According to r2SCAN + Landauer transport, Mn solute at the Σ7(0001) twist GB in hcp Ru (substitutional (Ru replaced), solute loading 0.75 atoms per nm²) (remark: this method missed its lab check on pure metals' clean boundaries; what a magnetic solute adds depends strongly on the functional; may not be converged) has a spin-up resistance-area product of 1.30 fΩ m² and a spin-down channel area-specific resistance of 1.33 fΩ m².
According to r2SCAN + Landauer transport, Co impurity at the fcc Ir Σ9 (114)[1-10] symmetric tilt GB (substitutional (Ir replaced), solute loading 3.19 atoms per nm²) (remark: this method missed its lab check on pure metals' clean boundaries; a lower structure may exist; the functionals differ widely on the added resistance; what a magnetic solute adds depends strongly on the functional; may not be converged) has a spin-up resistance-area product of 1.23 fΩ m² and a spin-down channel area-specific resistance of 1.18 fΩ m².